SiO2 on 4H-SiC(0001) and (000-1), Si atom (bonded to 4 C at 1.74 to 1.90 Å; 2.8 Å from the defect's centre; 3.7 Å into the 4H-SiC from the interface at the Si face (0001) of 4H-SiC) at a Si vacancy (charge +1; spin moment 1 μB; 5.8 Å into the 4H-SiC from the interface at the Si face (0001) of 4H-SiC) in a stack by PBEsol ΔSCF on HSE06 geometries (remark: atoms' shifts narrowly missed their lab check; one small model of the interface; atoms move off their sites; the frozen core made Si's shifts 12% too large in test molecules) => ΔEB^initial(Si 2p) vs. the same atom without the defect 0.62 eV, final-state contribution to the Si 2p core-level shift relative to the same atom without the defect -0.14 eV
SiO2-on-Si3N4 structure, Si atom (bonded to 3 N at 1.80 to 2.12 Å; 3.4 Å from the defect's centre; 6.3 Å into the amorphous Si3N4 from the other interface) at an N vacancy (charge -2; spin moment 1 μB; 4.6 Å into the amorphous Si3N4 from the interface) in a stack by PBEsol ΔSCF on HSE06 geometries (remark: atoms' shifts narrowly missed their lab check; one small model of the interface; atoms move off their sites; the frozen core made Si's shifts 12% too large in test molecules) => ΔEB^initial(Si 2p) vs. the same atom without the defect -2.17 eV, final-state contribution to the Si 2p core-level shift relative to the same atom without the defect -0.23 eV